First-principles data

We ran DFT-r2SCAN on chromium molybdenum silicide (CrMo2Si) (space group No. 40) and found that its density of states N(E) averaged over approximately E_F ± 0.4 eV is 0.555 states/eV per atom, its frequency of the highest optical mode at Γ in the computed cell is 386.6 cm⁻¹ and its Mo3Si–Cr3Si mixing energy (Pm-3n endmembers as reference) is 53.05 meV/atom.